Simulation summary

crystal  space group  functional  result
triclinic BaCuF$_{6}$  P-1  DFT (r2SCAN)  average Bader charge of Ba 1.79 e; average Bader charge of Cu 1.83 e; average Bader charge of F -0.60 e
orthorhombic Mo$_{2}$PdPt$_{3}$  Pmm2  DFT (r2SCAN)  atomic volume 15.0 Å3/atom